| crystal | symmetry | case | method | remark | result |
|---|---|---|---|---|---|
| orthorhombic Rb2Li3InS4 | Pmc21 | - | DFT-r2SCAN | - | net moment 0.00 μB/atom |
| tetragonal BaAl2 | P4/nmm | - | DFT-r2SCAN | - | density 3.61 g/cm³; energy above competing phases 6 meV/atom; cohesive energy 3.36 eV/atom; states at Fermi level 0.24 per eV per atom |
| cation-initiated MgZn3Se3Te on Ga2In2PAs3 under +0.45% strain | - | - | PBE | positive if it keeps its carrier in the second material | valence band offset 0.977 eV; conduction band offset 0.118 eV |
| Sr impurity in Al26Ga10N36 | - | - | HSE06 with charge correction, and PBE+U band edges corrected to HSE06 | - | level above the valence edge 1.389 eV |
| AgAlSeS | P3m1 | (11-21) surface | r²SCAN+rVV10 | - | surface energy 0.60 J/m2 |
| orthorhombic SrPbSnF6 | Aem2 | - | r²SCAN+rVV10 | - | density 6.07 g/cm³; energy above competing phases 2 meV/atom; cohesive energy 4.65 eV/atom |
| S in Al39Ga9N48 at −2% strain | - | - | HSE (32% exact exchange) | - | energy over the unstrained binaries 48 meV per cation |
| TiN/HfO2 (2.6 nm)/SiO2 (0.4 nm) with 2 N in the oxygen plane | - | - | PBE | - | threshold voltage -0.0227 V; log10 of the gate leakage -4.23 A/cm²; effective work function 4.18 eV; work of separation 5.46 J/m² |
| CsYZr3N5 | P63mc | - | r²SCAN+rVV10 | - | volume 14.5 Å³/atom |
| NaLaS2 | Cm | - | DFT-r2SCAN | - | net moment 0.00 μB/atom |
| orthorhombic CsSiN2H | Immm | (110) surface plane | r²SCAN+rVV10 | - | surface energy 0.19 J/m2 |
| LiBaH3 | Pm-3m | - | DFT-HSE06 | - | computed band gap 3.26 eV |
| BaAg4S3 | R-3c | - | r²SCAN+rVV10 | - | computed band gap 1.50 eV |
| Lu3Y2Pt2In | I-42m | - | DFT-r2SCAN | - | density 10.06 g/cm³; energy above competing phases 43 meV/atom; cohesive energy 5.28 eV/atom; states at Fermi level 1.00 per eV per atom |
| Hf8Ni9Sn8 | P-4m2 | interstitial O | DFT-r2SCAN | - | binding energy of one added O atom 2.01 eV; volume that one added O atom takes up 9.1 Å³; change of the cell's net moment with one O atom added 0.00 μB |
| SrHgP2S6 | P312 | (0001) surface | r²SCAN+rVV10 | - | semilocal ionisation energy 6.71 eV; semilocal electron affinity 4.93 eV |